First-principles data

| Compound | System | Functional | Bader atomic charge q(C) in the electronic ground state [e] | net Bader charge of the core-ionized carbon atom, core-hole charge included [e] | Extra electrons in the adsorbate's Bader volumes with the core hole relative to the ground state (overestimate of charge transfer) |
|---|---|---|---|---|---|
| (101)-oriented α-cristobalite SiO2 with a single-silanol surface concentration of 4.9 × 10¹⁴ cm⁻² | C atom (in a molecule with no bond to the surface; bonded to H and 2 N; C-N 1.32 to 1.36 Å) of intact adsorbed 1,2,4-triazole, at a coverage of 0.61/nm² | r2SCAN on r2SCAN+rVV10 geometries | 1.06 | -0.20 | 0.10 |